We ran r²SCAN+U on CuMg2WO6 (P1) and found that its shortest W–O bond length is 1.81 Å, its shortest Cu–O bond length is 1.89 Å and its shortest Mg–O bond length is 2.01 Å.
We ran r²SCAN on CaNiGeSi (Cmcm) and found that its shortest Ni–Si bond length is 2.30 Å, its shortest Ni–Ge bond length is 2.36 Å and its shortest Ca–Ge bond length is 3.06 Å.
When Ba₂Au₄Ga₃Bi (#115) is calculated with r²SCAN, the shortest Au–Ga bond length is 2.56 Å, the shortest Au–Bi bond length is 2.91 Å and the shortest Ba–Au bond length is 3.51 Å.
We ran r²SCAN+rVV10 on YAg₂Te₃ (#12) and found that its shortest Ag–Te bond length is 2.76 Å and its shortest Y–Te bond length is 3.01 Å.
We ran r²SCAN on AgCu₂GaS₄ (#31) and found that its shortest Cu–S bond length is 2.26 Å, its shortest Ga–S bond length is 2.28 Å and its shortest Ag–S bond length is 2.47 Å.
When Na2CaUTe4 (P2/m) is calculated with r²SCAN+rVV10, the shortest U–Te bond length is 3.04 Å, the shortest Ca–Te bond length is 3.15 Å and the shortest Na–Te bond length is 3.17 Å.
We ran r²SCAN+U on Ca₃CeV₄O₁₂ (#6) and found that its shortest V–O bond length is 1.87 Å, its shortest Ca–O bond length is 2.31 Å and its shortest Ce–O bond length is 2.35 Å.
We ran r²SCAN on K₆CdPb₈ (#12) and found that its shortest Pb–Pb distance is 3.04 Å, its shortest Cd–Pb bond length is 3.10 Å, its shortest K–Pb bond length is 3.46 Å and its shortest K–K distance is 3.79 Å.